| Crystal | Symmetry | Theory | Incompressibility [GPa] |
|---|---|---|---|
| Cd2Ag3 | Immm | PBEsol | 101 |
| triclinic Cu2 Mg1 S2 Se1 Si1 Te1 | P1 | PBEsol | 70 |
| YTiB4 | Pmmm | PBEsol | 207 |
| K2Li2SSe | P4mm | PBEsol | 28 |